First-principles data

- TiLi2Ag2S4 in I-42m, tetragonal: HSE energy of formation -1.01 eV per atom
- BiInRbH in P3m1, trigonal: optB88-vdW energy of formation -0.34 eV per atom
- Sn2AgNi3Sb in Cm, monoclinic: LAK (remark: doubtful: it includes the strain energy of another functional's geometry) energy of formation 0.08 eV per atom
- C6H17BiN2O5 in P-1, triclinic: rVV10 energy of formation -0.39 eV per atom
- GaAlNi3Ta in P4mm, tetragonal: GGA-PBEsol energy of formation -0.45 eV per atom
- MnNi8Cu2 in C2/m: HSE (remark: doubtful: it includes the strain energy of another functional's geometry) energy of formation -0.07 eV per atom
- Rh6MnTa in P4/mmm, tetragonal: GGA-PBEsol energy of formation -0.34 eV per atom
- Pt2SnSSe5 in P3m1, trigonal: LDA (remark: doubtful: it includes the strain energy of another functional's geometry) energy of formation -0.38 eV per atom
- PbAg2Te3 in Cmc21, orthorhombic: r²SCAN (remark: doubtful: it includes the strain energy of another functional's geometry) energy of formation -0.09 eV per atom
- ZnCoRhTa in F-43m, cubic: WC energy of formation -0.36 eV per atom
- CrPbF6 in R-3m, rhombohedral: r²SCAN energy of formation -2.68 eV per atom
- AlTa2Hf3C2 in P3m1, trigonal: GGA-PBEsol energy of formation -0.53 eV per atom